r2SCAN predicts that CsCl-type IrAl has an elongation of the equilibrium shape of 1, a flatness of the equilibrium shape of 1, a mean surface energy of the equilibrium shape of 1.99 J/m², a formation energy of a 5 nm particle of -0.819 eV per atom and a sphericity of the equilibrium shape of 0.92.

r2SCAN gives ordered Hf0.25Zr0.75O2 (I-42m, tetragonal) an elongation of the equilibrium shape of 1, a flatness of the equilibrium shape of 1.19, a mean surface energy of the equilibrium shape of 1.36 J/m², a formation energy of a 5 nm particle of -3.599 eV per atom, a sphericity of the equilibrium shape of 0.92 and a share of the equilibrium shape on {001} of 0.1 %.